Computed values

formula & system & theory & remark & result \\
\hline
amorphous oxide with a metal composition of In:Ga:Zn = 1:2:1 & In atom (bonded to 5 O; 3.03 Å from the defect) at interstitial H (charge -1; as H on metal; nearest metals Zn at 1.7 Å, Ga at 1.9 Å, Zn at 2.6 Å, Ga at 2.9 Å and In at 3.0 Å) & LAK on r2SCAN geometries & such values missed their lab check, which had only other elements; a learned potential made the glass; usually not the lowest form at this charge; includes a lasting rearrangement of the glass & quadrupole coupling C_Q of ¹¹⁵In -276 MHz \\
dipolar dissociation (DD) channel e⁻ + SeOBr$_{2}$ → Br⁻ + [SeOBr]⁺ + e⁻ (gas phase) & - & PBE0-D3(BJ)//ωB97X-D3(BJ) & not checked against measurements & thermochemical threshold energy at 0 K 7.90 eV \\